At the full matrix elements in PBEsol, on HSE06's bands level, aluminium orthovanadate (No. 74) (carriers: holes) shows a hole mobility μh (full matrix elements) of 21 cm²/Vs.